Computed values

[PET-OMat-S (machine-learned potential)] Ba2Ge3Sn in Pmm2, no. 25: lowest zone-center optical phonon frequency (negative if imaginary) = 27.94 cm-1
[optB88-vdW] CaYRh2 in Cmmm: average DOS within approximately ±0.4 eV of the Fermi level = 0.425 states/eV per atom